First-principles data

With PBE perturbation theory for the electronic part and Born charges, with r²SCAN-D4 force constants, we obtain for CHA-type SiO2 with 2 CH2 bridges a static dielectric constant of 2.86.
With the DFT code (rVV10), we obtain for Zn ZIF with Cl at position 2 and F at 4 and 5 a static dielectric constant of 2.15, a density ρ of 1.38 g cm⁻³ and a largest cavity diameter of 10.2 Å.